crystal, case, method, remark, energy cost of straining the stress-free cell [meV per formula unit], average in-plane normal stress (positive in tension) [GPa]
anatase cell of 8 TiO2 units in which aluminum replaces 2 of the titanium atoms and 1 oxygen atom is missing, "lowest arrangement found, (101) film at +2% biaxial strain, space group P-1", r2SCAN+rVV10, not checked against measurements; for one orientation of the dopants, 19.8, 4.9
LaAlO3 in its perovskite form, "(111) film at 0% biaxial strain, space group C2/c", PBEsol, not checked against measurements, 0.1, 0.3